According to rev-vdW-DF2, orthorhombic TiPd martensite has an average DOS within approximately ±0.2 eV of the Fermi level of 1.160 states/eV per atom and an average vF of 2.977 10⁵ m/s. At the r2SCAN meta-GGA level, NbNi3 intermetallic [Pmmn] ([010]–[100] shear strain: +1.5%) shows an average DOS within approximately ±0.2 eV of the Fermi level of 0.619 states/eV per atom, an E(ε) − E(0) of 0.521 meV atom⁻¹ and a shear stress of 0.891 GPa. According to DFT-LDA, Nb4Ta3Mo2 intermetallic [P-3m1] (remark: doubtful) has an average DOS within approximately ±0.2 eV of the Fermi level of 0.955 states/eV per atom. At the PBEsol+SOC level, FeCoGa [P63/mmc] shows an average DOS within approximately ±0.2 eV of the Fermi level of 0.757 states/eV per atom, a largest atomic spin magnetic moment of 2.393 Bohr magnetons and a magnitude of the largest atomic orbital magnetic moment of 0.055 Bohr magnetons. According to DFT (PBEsol), CuInSn2O6 (copper indium tin oxide) [R3] (under uniaxial strain of +2% in the [11-20] direction, other dimensions fixed) (remark: doubtful: the average over energy may be far from the value at the Fermi level itself, and can even change the other way) has an average DOS within approximately ±0.2 eV of the Fermi level of 0.689 states/eV per atom. According to MS-B86bl, PdPtNiTe6 (palladium platinum nickel telluride) [P312] has an average DOS within approximately ±0.2 eV of the Fermi level of 0.444 states/eV per atom. At the DFT (PBEsol) level, Fe2CoGe (iron cobalt germanide) [F-43m] shows an average DOS within approximately ±0.2 eV of the Fermi level of 0.493 states/eV per atom, an average vF of 3.711 10⁵ m/s, a DOS spin polarization near EF of 27.23 % and a largest atomic spin magnetic moment of 2.618 Bohr magnetons. According to BEEF-vdW, a sheet of TaMoS2Se2 has an average DOS within approximately ±0.2 eV of the Fermi level of 0.553 states/eV per atom.